Calculated properties

| crystal | symmetry | case | observed | theory | remark | result |
|---|---|---|---|---|---|---|
| Ta5Ni6Sn6 | Cm | interstitial H | - | r2SCAN | - | binding energy of one added H atom -0.62 eV; volume that one added H atom takes up 1.8 Å³; change of the cell's net moment with one H atom added 0.00 μB |
| Bi2Mn3S2 | I2_13 | - | - | r2SCAN | - | shear modulus 14 GPa; Young's modulus 38 GPa |
| scheelite-type MoCaO4(1 1 2) surface | - | - | - | r2SCAN | - | surface energy 0.6 J/m² |
| V2Al3Sm3O12 | Ia-3d | neutral v(Al), Al-rich growth conditions | - | r2SCAN | - | defect formation energy 4.7 eV |
| LiTlAgInS4 | I-4 | - | - | r2SCAN+rVV10 | - | energy of formation -0.7 eV per atom |
| Nb3Ca2Ge4 | Pnma | - | - | r2SCAN | - | net moment 0.0 μB per atom |
| Gd3SiO5N | Cmc2_1 | - | - | r2SCAN | - | net moment 0.0 μB per atom |
| Bi2Pt6Sc | I4mm | - | - | r2SCAN | - | density 15.58 g/cm³; energy above competing phases 54 meV/atom; cohesive energy 5.32 eV/atom; states at Fermi level 0.40 per eV per atom |
| Hf2O9As2 | Cmce | - | - | r2SCAN | - | net moment 0.0 μB per atom |
| Sc4As3Te | Cmmm | - | - | r2SCAN | - | bulk modulus 86 GPa |
| La2AlVO6 | C2/m | - | - | HSE06 | - | energy of formation -3.3 eV per atom |
| Ta2O5 | C2/m | - | Ta2O5 (phase not stated): shear modulus 58 GPa (effective C44 of textured sputtered film, surface acoustic waves), Young's modulus 117 GPa (solid (dense) thin film) | r2SCAN+rVV10 | - | shear modulus 37 GPa; Young's modulus 96 GPa |
| Hf4RbN5 | R-3m | - | - | r2SCAN+rVV10 | - | shear modulus 107 GPa; Young's modulus 270 GPa |
| Ni27CsGe9Te18 | R3m | - | - | r2SCAN+rVV10 | - | net moment 0.0 μB per atom |
| Ni11Y3 | Fm-3m | - | - | r2SCAN | - | shear modulus 57 GPa; Young's modulus 146 GPa |
| Fe5Mn7Ge6 | Amm2 | - | - | r2SCAN | - | density 7.61 g/cm³; energy above competing phases 26 meV/atom; cohesive energy 3.98 eV/atom; states at Fermi level 0.46 per eV per atom |
| Al4BeNb12BC6 | P-6 | - | - | r2SCAN | - | density 6.50 g/cm³; energy above competing phases 162 meV/atom; cohesive energy 6.60 eV/atom; states at Fermi level 0.49 per eV per atom |
| Mn2ScB4 | Immm | - | - | r2SCAN | - | largest atomic moment 2.55 μB; magnetisation 0.00 T; size of the spin polarisation at Fermi level 0.00 %; lead of parallel spins over the best other order -14 meV per magnetic atom |
| ZnPt8OsNi6 | I4/mmm | - | - | r2SCAN | - | volume 13 Å³ per atom |
| MgNaSb(0 0 1) surface | P4/nmm | - | - | r2SCAN+rVV10 | - | ionization potential 3.3 eV |
| HgAsO3I | R-3 | (0001) surface | - | r2SCAN+rVV10 | - | surface energy 0.1 J/m² |
| CuTbS2 | P2_1/c | - | - | r2SCAN+rVV10 | - | energy of formation -1.6 eV per atom |
| Re2W7B4C7 | P3m1 | - | - | r2SCAN | - | net moment 0.0 μB per atom |
| Bi8Ag7As9(0 0 1) surface | P2_1/m | - | - | r2SCAN+rVV10 | - | surface energy 0.6 J/m² |
| AlTiO3F | P42/m | - | - | r2SCAN | - | shear modulus 79 GPa; Young's modulus 204 GPa |
| Sc6O5F8 | Cm | - | - | r2SCAN+rVV10 | - | volume 16 Å³ per atom |
| Pt4Ru | P4/nmm | - | - | r2SCAN | - | net moment 0.0 μB per atom |
| TcNbBaO7 | R-3 | - | - | r2SCAN | - | shear modulus 24 GPa; Young's modulus 64 GPa |
| In32P31I | P-43m | - | - | r2SCAN+rVV10 | - | energy of formation -0.3 eV per atom |
| Hf4LaBa2TlO12 | Pm | - | - | r2SCAN | - | hole self-trapping energy 0.30 eV; depth of the self-trapped hole's level 1.11 eV |
| ScDyS3 | Pnma | - | - | r2SCAN+rVV10 | 4f levels left out | calculated band gap 2.1 eV |
| MoNaO3(0 1 1) surface | Pnma | - | - | r2SCAN | - | surface energy 1.2 J/m² |